Simulation summary

1. surface obtained by adding 10.7 H atoms per nm² to bare Mo(110), recoil ejection of H from the surface, outermost surface H, 3-fold coordinated to Mo, one run after a 3.305 eV kick straight out along the normal, lateral cell area 0.84 nm², 0 K: r²SCAN molecular dynamics kinetic energy of the H along the normal (at 2.2 fs) 2.78 eV, kinetic energy of the H along the normal (at 4.75 fs) 1.74 eV, kinetic energy of the H along the normal (at 7.53 fs) 0.91 eV, kinetic energy of the H along the normal (at 12.43 fs) 0.38 eV, kinetic energy of the H along the normal (at 19.59 fs) 0.18 eV